First-principles data

formula	symmetry	system	method	remark	result
WC-type NbN	P-6m2	(11-20) surface, 8.9 Å film	RPBE	-	density of states N(E) averaged over approximately E_F ± 0.2 eV 0.549 states/eV per atom
ε-Cu3Sn	Pmmn	(100) surface, 6.4 Å film	r²SCAN	-	density of states N(E) averaged over approximately E_F ± 0.2 eV 0.373 states/eV per atom
Ti₃Ag(0001) slab	No. 194	9.6 Å film	GGA-PBEsol	-	density of states N(E) averaged over approximately E_F ± 0.2 eV 1.669 states/eV per atom
beta1-Ni₃Si(111) slab	-	4.0 Å film	RPBE	-	density of states N(E) averaged over approximately E_F ± 0.2 eV 1.127 states/eV per atom
CoAl	R-3m	(10-10) surface, 4.6 Å film	GGA-PBEsol	-	density of states N(E) averaged over approximately E_F ± 0.2 eV 0.750 states/eV per atom; spin polarization near the Fermi level -21.04 %; maximum atom-resolved spin moment 1.339 μ_B
marcasite FeTe₂(001) slab	No. 58	3.9 Å film	r²SCAN	doubtful	density of states N(E) averaged over approximately E_F ± 0.2 eV 0.790 states/eV per atom
nickeline (NiAs)	P63/mmc	(10-10) surface, 6.3 Å film	r2SCAN+rVV10	-	density of states N(E) averaged over approximately E_F ± 0.2 eV 0.858 states/eV per atom
MgNi₂Ga	No. 225	-	LDA	-	density of states N(E) averaged over approximately E_F ± 0.2 eV 0.581 states/eV per atom; mean carrier speed at the Fermi energy 5.599 10⁵ m/s
TaW2	Fmmm	-	GGA-PBE	-	density of states N(E) averaged over approximately E_F ± 0.2 eV 0.452 states/eV per atom; mean carrier speed at the Fermi energy 7.451 10⁵ m/s
WMo2Si6	Immm	(001) surface, 9.6 Å film	GGA-PBEsol	-	density of states N(E) averaged over approximately E_F ± 0.2 eV 0.493 states/eV per atom
Ni3Al4	C2/m	(001) surface, 13.6 Å film	LDA	doubtful	density of states N(E) averaged over approximately E_F ± 0.2 eV 0.493 states/eV per atom
ordered HgS₀.₅Te₀.₅	No. 160	-	GGA-PBEsol	-	density of states N(E) averaged over approximately E_F ± 0.2 eV 0.093 states/eV per atom
Ca₂CuO₃	-	slab cut parallel to the (001) plane, about 12 Å thick, with Mg for the outermost Ca	PBE+D3(BJ)	doubtful	density of states N(E) averaged over approximately E_F ± 0.2 eV 0.112 states/eV per atom
AgAl(101̄1) slab	No. 166	7.7 Å film	r²SCAN	doubtful	density of states N(E) averaged over approximately E_F ± 0.2 eV 0.334 states/eV per atom
NbWS4	Cm	sheet, 2 layers	RPBE	-	density of states N(E) averaged over approximately E_F ± 0.2 eV 0.460 states/eV per atom
B2 WMo	Pm-3m	-	GGA-PBEsol	-	density of states N(E) averaged over approximately E_F ± 0.2 eV 0.519 states/eV per atom; mean carrier speed at the Fermi energy 6.421 10⁵ m/s
LiCd	Fd-3m	(311) surface, 7.8 Å film	SCAN	-	density of states N(E) averaged over approximately E_F ± 0.2 eV 0.337 states/eV per atom
LiAu₃	No. 221	-	GGA-PBEsol	doubtful	density of states N(E) averaged over approximately E_F ± 0.2 eV 0.248 states/eV per atom
Ag2NiSn	Pmn21	(100) surface, 4.6 Å film	GGA-PBEsol	doubtful	density of states N(E) averaged over approximately E_F ± 0.2 eV 0.631 states/eV per atom
IrS2	Pa-3	(001) surface, 5.7 Å film	GGA-PBEsol	-	density of states N(E) averaged over approximately E_F ± 0.2 eV 0.892 states/eV per atom
body-centered cubic Mo(110) slab	-	19.9 Å film	r2SCAN+D3(BJ)-ATM	-	density of states N(E) averaged over approximately E_F ± 0.2 eV 0.648 states/eV per atom
MgAl₂(0001) slab	No. 164	14.3 Å film	GGA-PBE	-	density of states N(E) averaged over approximately E_F ± 0.2 eV 0.412 states/eV per atom
FeCoNi(100) slab	No. 107	3.7 Å film	GGA-PBEsol	-	density of states N(E) averaged over approximately E_F ± 0.2 eV 1.201 states/eV per atom; spin polarization near the Fermi level -73.86 %; maximum atom-resolved spin moment 2.845 μ_B
TiTaSi4	P21/m	(010) surface, 7.2 Å film	rSCAN	-	density of states N(E) averaged over approximately E_F ± 0.2 eV 0.377 states/eV per atom